DFT results

compound; space group; case; theory; result
rhombohedral Al3GaCdZnO8; R3m; (0001) plane strained biaxially by +1.5%; MACE-MPA-0 (machine-learned potential); "energy difference ΔE with respect to the unstrained lattice 4.961 meV/atom; average in-plane stress (tensile positive) 4.886 GPa"
orthorhombic MoW2Si6; C222; (001) plane strained biaxially by -0.5%; PBE; "energy difference ΔE with respect to the unstrained lattice 0.892 meV/atom; average in-plane stress (tensile positive) -2.134 GPa"
beta-ZnP2O6; -; uniaxial strain ε = -1% along [010]; PET-OMat-S (machine-learned potential); "energy difference ΔE with respect to the unstrained lattice 0.291 meV/atom; uniaxial stress σ (positive in tension) -0.645 GPa"
orthorhombic RuTiPb2O6; Pmm2; (001) plane strained biaxially by -1.6%; MACE-MPA-0 (machine-learned potential); "energy difference ΔE with respect to the unstrained lattice 4.078 meV/atom; average in-plane stress (tensile positive) -3.269 GPa"